First-principles data

crystal; space group; case; theory; remark; total spin moment per cell [μB]; largest single-site spin moment (m_max) [μB]
trigonal K2Sb2Al2O7; P-3m1; Sn_Sb, 1 in 4; r2SCAN; -; 1; 0.105
rhombohedral zinc germanium dinitride (ZnGeN2); R3m; neutral N_i, 28-atom cell; PBEsol; doubtful: the moment doesn't fit the electron count, so bands are partly filled on this k-mesh; 0.557; 0.109
trigonal ZrSnS2Se2; P3m1; In_Sn, 1 in 4; r²SCAN+D3(BJ); doubtful; 0.000; 0.000
rhombohedral CrCl3; R-3; neutral Cl vacancy, 32-atom cell; r²SCAN+rVV10; -; 25; 3.328